LiIr$_{3}$ [No. 44]
functional: r2SCAN meta-GGA
Ir 5d orbital occupancy per atom: 7.9
mean energy of the filled iridium 5d states measured from the Fermi level: -3.34 eV

rhombohedral Au2AlBi [R-3m, #166]
functional: r2SCAN meta-GGA
Bi 6p orbital occupancy per atom: 3.1
mean energy of the filled bismuth 6p states measured from the Fermi level: -3.13 eV

TiTa$_{3}$Fe$_{8}$ [No. 160]
functional: r2SCAN meta-GGA
Ti 3d orbital occupancy per atom: 2.9
mean energy of the filled titanium 3d states measured from the Fermi level: -2.19 eV
Ta 5d orbital occupancy per atom: 4.1
mean energy of the filled tantalum 5d states measured from the Fermi level: -2.66 eV
Fe 3d orbital occupancy per atom: 6.7
mean energy of the filled iron 3d states measured from the Fermi level: -2.77 eV

MgIr$_{2}$Zn$_{3}$ [No. 65]
functional: r2SCAN meta-GGA
Ir 5d orbital occupancy per atom: 8.6
mean energy of the filled iridium 5d states measured from the Fermi level: -2.61 eV
Zn 3d orbital occupancy per atom: 10
mean energy of the filled zinc 3d states measured from the Fermi level: -7.46 eV

Ti$_{5}$CuBi$_{3}$ [No. 193]
functional: r2SCAN meta-GGA
Bi 6p orbital occupancy per atom: 3.7
mean energy of the filled bismuth 6p states measured from the Fermi level: -3.84 eV

BaTaSbS6 [P312]
functional: r2SCAN+rVV10
Ba 5p orbital occupancy per atom: 6.0
barycentre of the filled part of the Ba 5p band referenced to the valence band edge E$_{v}$: -12.09 eV
Ta 5d orbital occupancy per atom: 3.5
Sb 5s orbital occupancy per atom: 1.4
barycentre of the filled part of the Sb 5s band referenced to the valence band edge E$_{v}$: -9.98 eV
Sb 5p orbital occupancy per atom: 2.4

TlScVCl$_{6}$ [No. 163]
functional: r2SCAN+U+rVV10
Cl 3p orbital occupancy per atom: 5.5
barycentre of the filled part of the Cl 3p band referenced to the valence band edge E$_{v}$: -3.61 eV

C7H15NO3 [P21]
functional: r2SCAN+rVV10
C 2p orbital occupancy per atom: 2.8
barycentre of the filled part of the C 2p band referenced to the valence band edge E$_{v}$: -5.17 eV
H 1s orbital occupancy per atom: 0.6
barycentre of the filled part of the H 1s band referenced to the valence band edge E$_{v}$: -5.35 eV
O 2p orbital occupancy per atom: 4.8
barycentre of the filled part of the O 2p band referenced to the valence band edge E$_{v}$: -2.63 eV

C22H28Cd2Cl2N4O6 [P-1]
functional: r2SCAN+rVV10
N 2p orbital occupancy per atom: 3.7
barycentre of the filled part of the N 2p band referenced to the valence band edge E$_{v}$: -5.17 eV
H 1s orbital occupancy per atom: 0.7
barycentre of the filled part of the H 1s band referenced to the valence band edge E$_{v}$: -5.58 eV
Cd 4d orbital occupancy per atom: 10
barycentre of the filled part of the Cd 4d band referenced to the valence band edge E$_{v}$: -6.58 eV

Zr$_{4}$Ru$_{3}$Pd [No. 47]
functional: r2SCAN meta-GGA
Zr 4d orbital occupancy per atom: 2.9
mean energy of the filled zirconium 4d states measured from the Fermi level: -2.87 eV
Ru 4d orbital occupancy per atom: 7.4
mean energy of the filled ruthenium 4d states measured from the Fermi level: -2.76 eV
Pd 4d orbital occupancy per atom: 9.2
mean energy of the filled palladium 4d states measured from the Fermi level: -4.04 eV

orthorhombic Sb$_{2}$Se$_{3}$ [No. 62]
functional: r2SCAN+rVV10
Sb 5s orbital occupancy per atom: 1.9
barycentre of the filled part of the Sb 5s band referenced to the valence band edge E$_{v}$: -8.76 eV
Sb 5p orbital occupancy per atom: 2.6
Se 4p orbital occupancy per atom: 4.4
barycentre of the filled part of the Se 4p band referenced to the valence band edge E$_{v}$: -2.64 eV

C16H18Br2N2Zn [P21/m]
functional: r2SCAN+rVV10
N 2p orbital occupancy per atom: 3.6
barycentre of the filled part of the N 2p band referenced to the valence band edge E$_{v}$: -4.96 eV
H 1s orbital occupancy per atom: 0.7
barycentre of the filled part of the H 1s band referenced to the valence band edge E$_{v}$: -5.08 eV
Zn 3d orbital occupancy per atom: 10
barycentre of the filled part of the Zn 3d band referenced to the valence band edge E$_{v}$: -5.30 eV

AgMgGaF$_{6}$ [No. 163]
functional: r2SCAN meta-GGA
F 2p orbital occupancy per atom: 5.7
barycentre of the filled part of the F 2p band referenced to the valence band edge E$_{v}$: -4.30 eV

Ba2Ni9B6 [R-3c]
functional: r2SCAN meta-GGA
Ba 5p orbital occupancy per atom: 5.9
mean energy of the filled barium 5p states measured from the Fermi level: -13.50 eV
Ni 3d orbital occupancy per atom: 8.8
mean energy of the filled nickel 3d states measured from the Fermi level: -2.05 eV
B 2p orbital occupancy per atom: 2.9
mean energy of the filled boron 2p states measured from the Fermi level: -4.20 eV

Tl$_{5}$PaSe$_{5}$ [No. 12]
functional: r2SCAN+rVV10
Tl 6s orbital occupancy per atom: 1.8
barycentre of the filled part of the Tl 6s band referenced to the valence band edge E$_{v}$: -4.57 eV
Tl 6p orbital occupancy per atom: 1.0
Pa 6d orbital occupancy per atom: 2.7
Pa 5f orbital occupancy per atom: 1.7
barycentre of the filled part of the Pa 5f band referenced to the valence band edge E$_{v}$: -1.10 eV

Ta4Ru5In [P4/mmm]
functional: r2SCAN meta-GGA
Ta 5d orbital occupancy per atom: 3.7
mean energy of the filled tantalum 5d states measured from the Fermi level: -3.78 eV
Ru 4d orbital occupancy per atom: 7.3
mean energy of the filled ruthenium 4d states measured from the Fermi level: -3.51 eV
In 5s orbital occupancy per atom: 1.0
mean energy of the filled indium 5s states measured from the Fermi level: -7.34 eV

Pa2Br8Cl [C2/m]
functional: r2SCAN+rVV10
Pa 6d orbital occupancy per atom: 2.4
Pa 5f orbital occupancy per atom: 1.7
barycentre of the filled part of the Pa 5f band referenced to the valence band edge E$_{v}$: -2.04 eV
Br 4p orbital occupancy per atom: 5.1
barycentre of the filled part of the Br 4p band referenced to the valence band edge E$_{v}$: -3.14 eV
Cl 3p orbital occupancy per atom: 5.3

RbCoMoCl6 [C2]
functional: r2SCAN+U+rVV10
Rb 4p orbital occupancy per atom: 6.0
barycentre of the filled part of the Rb 4p band referenced to the valence band edge E$_{v}$: -9.29 eV
Co 3d orbital occupancy per atom: 7.2
barycentre of the filled part of the Co 3d band referenced to the valence band edge E$_{v}$: -3.21 eV
Mo 4d orbital occupancy per atom: 4.5
barycentre of the filled part of the Mo 4d band referenced to the valence band edge E$_{v}$: -2.56 eV

LiCuThSe$_{3}$ [No. 63]
functional: r2SCAN meta-GGA
Cu 3d orbital occupancy per atom: 9.7
barycentre of the filled part of the Cu 3d band referenced to the valence band edge E$_{v}$: -1.83 eV
Th 6d orbital occupancy per atom: 2.4
Th 5f orbital occupancy per atom: 0.6
barycentre of the filled part of the Th 5f band referenced to the valence band edge E$_{v}$: -1.41 eV
Se 4p orbital occupancy per atom: 4.7

Y3RuSn2 [Pnma]
functional: r2SCAN meta-GGA
Y 4d orbital occupancy per atom: 2.0
mean energy of the filled yttrium 4d states measured from the Fermi level: -1.77 eV
Ru 4d orbital occupancy per atom: 7.5
mean energy of the filled ruthenium 4d states measured from the Fermi level: -1.79 eV
Sn 5s orbital occupancy per atom: 1.3
mean energy of the filled tin 5s states measured from the Fermi level: -7.48 eV

TbBi$_{2}$O$_{4}$I [No. 123]
functional: r2SCAN meta-GGA
O 2p orbital occupancy per atom: 5.0
barycentre of the filled part of the O 2p band referenced to the valence band edge E$_{v}$: -2.70 eV
I 5p orbital occupancy per atom: 5.5
barycentre of the filled part of the I 5p band referenced to the valence band edge E$_{v}$: -1.48 eV

LaNi$_{2}$Pt [No. 166]
functional: r2SCAN meta-GGA
La 5d orbital occupancy per atom: 2.4
mean energy of the filled lanthanum 5d states measured from the Fermi level: -2.99 eV
La 4f orbital occupancy per atom: 0.3
mean energy of the filled lanthanum 4f states measured from the Fermi level: -2.10 eV
Ni 3d orbital occupancy per atom: 8.8
mean energy of the filled nickel 3d states measured from the Fermi level: -1.74 eV

Hf$_{2}$Ti$_{4}$N$_{3}$S$_{3}$ [No. 15]
functional: r2SCAN meta-GGA
Hf 5d orbital occupancy per atom: 2.6
mean energy of the filled hafnium 5d states measured from the Fermi level: -4.38 eV
Ti 3d orbital occupancy per atom: 2.7
mean energy of the filled titanium 3d states measured from the Fermi level: -2.92 eV
N 2p orbital occupancy per atom: 4.1
mean energy of the filled nitrogen 2p states measured from the Fermi level: -5.81 eV

LaIr$_{2}$SnSb [No. 129]
functional: r2SCAN meta-GGA
La 5d orbital occupancy per atom: 2.2
mean energy of the filled lanthanum 5d states measured from the Fermi level: -2.64 eV
La 4f orbital occupancy per atom: 0.2
mean energy of the filled lanthanum 4f states measured from the Fermi level: -1.91 eV
Ir 5d orbital occupancy per atom: 8.2
mean energy of the filled iridium 5d states measured from the Fermi level: -2.89 eV

LaInAl$_{3}$ [No. 74]
functional: r2SCAN meta-GGA
La 5d orbital occupancy per atom: 2.5
mean energy of the filled lanthanum 5d states measured from the Fermi level: -2.20 eV
La 4f orbital occupancy per atom: 0.1
mean energy of the filled lanthanum 4f states measured from the Fermi level: -1.40 eV
In 5s orbital occupancy per atom: 1.1
mean energy of the filled indium 5s states measured from the Fermi level: -5.43 eV

Li$_{4}$MnBr$_{6}$F [No. 216]
functional: r2SCAN+U+rVV10
Mn 3d orbital occupancy per atom: 5.2
mean energy of the filled manganese 3d states measured from the Fermi level: -3.97 eV
Br 4p orbital occupancy per atom: 5.6
mean energy of the filled bromine 4p states measured from the Fermi level: -1.96 eV
F 2p orbital occupancy per atom: 5.9
mean energy of the filled fluorine 2p states measured from the Fermi level: -5.03 eV

C$_{2}$H$_{24}$Co$_{2}$N$_{22}$O$_{8}$ [No. 2]
functional: r2SCAN+rVV10
Co 3d orbital occupancy per atom: 7.4
barycentre of the filled part of the Co 3d band referenced to the valence band edge E$_{v}$: -0.99 eV
C 2p orbital occupancy per atom: 2.1
barycentre of the filled part of the C 2p band referenced to the valence band edge E$_{v}$: -5.91 eV
O 2p orbital occupancy per atom: 4.4
barycentre of the filled part of the O 2p band referenced to the valence band edge E$_{v}$: -3.44 eV

CsAgRhF6 [P312]
functional: r2SCAN meta-GGA
Cs 5p orbital occupancy per atom: 6.0
barycentre of the filled part of the Cs 5p band referenced to the valence band edge E$_{v}$: -6.26 eV
Ag 4d orbital occupancy per atom: 9.9
barycentre of the filled part of the Ag 4d band referenced to the valence band edge E$_{v}$: -0.98 eV
Rh 4d orbital occupancy per atom: 6.7
barycentre of the filled part of the Rh 4d band referenced to the valence band edge E$_{v}$: -3.20 eV

cubic Rb$_{2}$GeF$_{6}$ [No. 225]
functional: r2SCAN meta-GGA
F 2p orbital occupancy per atom: 5.6
barycentre of the filled part of the F 2p band referenced to the valence band edge E$_{v}$: -1.18 eV

Y$_{2}$Al$_{2}$Sn [No. 127]
functional: r2SCAN meta-GGA
Sn 5p orbital occupancy per atom: 2.8
mean energy of the filled tin 5p states measured from the Fermi level: -3.11 eV

C$_{17}$H$_{19}$IrOS [No. 2]
functional: r2SCAN+rVV10
O 2p orbital occupancy per atom: 4.6
barycentre of the filled part of the O 2p band referenced to the valence band edge E$_{v}$: -4.57 eV
S 3p orbital occupancy per atom: 4.2
barycentre of the filled part of the S 3p band referenced to the valence band edge E$_{v}$: -3.64 eV

Y3AgAu2Zn2In [Amm2]
functional: r2SCAN meta-GGA
Y 4d orbital occupancy per atom: 2.3
mean energy of the filled yttrium 4d states measured from the Fermi level: -2.31 eV
Ag 4d orbital occupancy per atom: 9.8
mean energy of the filled silver 4d states measured from the Fermi level: -5.31 eV
Au 5d orbital occupancy per atom: 9.5
mean energy of the filled gold 5d states measured from the Fermi level: -5.22 eV